Computed values

## triclinic ordered NI0.5Br0.5Cl (space group P-1, triclinic)
r2SCAN+D3(BJ) results
mean distance from I to its 2 nearest neighbours: 2.560 Å

## monoclinic NbOI2 (space group C2, monoclinic)
r2SCAN+D3(BJ) results
mean distance from I to its 2 nearest neighbours: 2.838 Å

## monoclinic InIBr2 (space group Cm, monoclinic)
HSE06+D3 results
mean distance from I to its 2 nearest neighbours: 2.881 Å

## triclinic TlCdInI3Br3 (space group P1, triclinic)
HSE06 hybrid DFT results
mean distance from I to its 2 nearest neighbours: 2.938 Å

## monoclinic ordered LaI0.5Br2.5 (space group Cm, monoclinic)
r2SCAN+D3(BJ) results
mean distance from I to its 2 nearest neighbours: 3.274 Å
mean distance from Br to its 2 nearest neighbours: 3.039 Å

## monoclinic Pb2CdO2I2 (space group C2/m, monoclinic)
r2SCAN+rVV10 results
mean distance from I to its 2 nearest neighbours: 3.065 Å

## beta-PtI2 (space group P21/c)
r2SCAN meta-GGA results
mean distance from I to its 2 nearest neighbours: 2.622 Å

## orthorhombic Rb2IBrF2 (space group Cmcm, orthorhombic)
HSE06 hybrid DFT results
mean distance from I to its 2 nearest neighbours: 2.479 Å

## orthorhombic Br4I3Cl (space group Imm2, orthorhombic)
rVV10 results
mean distance from I to its 2 nearest neighbours: 2.770 Å

## orthorhombic KCaI2Br (space group Cmcm, orthorhombic)
HSE06 hybrid DFT results
mean distance from I to its 2 nearest neighbours: 3.156 Å